Calculated properties

transition-state theory on ωB97M-V//r2SCAN+rVV10 predicts that the reaction [C2H3O2]* + Mo(cht)(CO)3 → [C2H3O2]Mo(cht)(CO)2* + CO (Mo(cht)(CO)3 = tricarbonyl(cycloheptatriene)molybdenum) at a full inhibitor layer of acetic acid (bound by AcOH + OH* → C2H3O2* + H2O; 3.4 per nm²), less one molecule per cell, on non-crystalline SiO2 with 4.1 surface OH groups per square nanometer (lateral cell area 1.45 nm², under 10 Pa of gas) (remark: not checked against measurements; an unconfirmed saddle; one patch of a glass that a learned potential made; the slab has a lower form; with estimated vibrations) has a common logarithm of the net per-site reaction rate in s⁻¹ at 150 °C, competition from other reactions ignored of -11.0, a common logarithm of the net per-site reaction rate in s⁻¹ at 250 °C, competition from other reactions ignored of -9.1 and a common logarithm of the net per-site reaction rate in s⁻¹ at 350 °C, competition from other reactions ignored of -7.7.